We ran rVV10 on Li2OsCl6 [#148] and found that its calculated band gap is 0.00 eV. When ScGa2AlN4 [#65] is calculated with HSE06 hybrid DFT, the calculated band gap is 1.67 eV. We ran DFT (PBEsol) on AgGaZn5 [#123] and found that its calculated band gap is 0.00 eV. We ran r2SCAN meta-GGA on BaCuInSn [#160] and found that its calculated band gap is 0.00 eV. We ran TASK on Sr2Mn2SnGe [#74] (remark: not the ground state) and found that its calculated band gap is 0.00 eV. When α-arsenic triselenide (+2.25% isotropic strain within the (010) plane) is calculated with HSE06+D3(BJ), the calculated band gap is 2.11 eV. Experimentally, unstrained As2Se3 (P21/c) has a band gap of 1.85 eV. We ran r2SCAN0+SOC on Cd4BeS4Se [#160] and found that its calculated band gap is 2.71 eV. When V2Nb2CN3 [#99] is calculated with HSE06 hybrid DFT, the calculated band gap is 0.00 eV.